Computed values

Formula; Case; Theory; Remark; Result
one Sn atom on a free-standing trigonal-prismatic (1H) WSe2 monolayer missing two adjacent Se atoms from its upper face; at the first-order saddle point of the penetration path; r2SCAN+rVV10; -; deformation energy of the sheet 7.38 eV
single Nb atom on freestanding pristine monolayer 1H-MoSe2; at the first-order saddle point of the penetration path; r2SCAN+rVV10; -; deformation energy of the sheet 2.92 eV
Ru adatom on freestanding pristine 1H-MoS2 monolayer, biaxially stretched by 6%; at the first-order saddle point of the penetration path; r2SCAN+rVV10; -; deformation energy of the sheet 4.83 eV
one Ag atom on free-standing monolayer h-BN with a four-atom hole (one N and its three neighbours) whose 6 rim atoms each carry one H; at the transition state for passing through; r2SCAN+rVV10; -; deformation energy of the sheet 0.60 eV
one K atom on a free-standing trigonal-prismatic (1H) MoSe2 monolayer lacking one Se atom in the upper face and the Se atom directly beneath it; at the first-order saddle point of the penetration path; r2SCAN+rVV10; the highest hop lies on one face, not in the crossing; deformation energy of the sheet 4.87 eV
one Ga atom on free-standing monolayer GaS with one S vacancy in the upper face; at the transition state for passing through; r2SCAN+rVV10; -; deformation energy of the sheet 4.18 eV
one He atom on free-standing graphene with a six-atom hole (one ring) whose 6 rim atoms each carry one H; at the TS for diffusion through the layer; r2SCAN+rVV10; -; "deformation energy of the sheet 0.05 eV; net spin moment 0.00 μB"
one manganese atom on an unsupported 1T-phase SnS2 monolayer with one sulfur vacancy on the upper side; at the first-order saddle point of the penetration path; r2SCAN+rVV10; -; deformation energy of the sheet 5.42 eV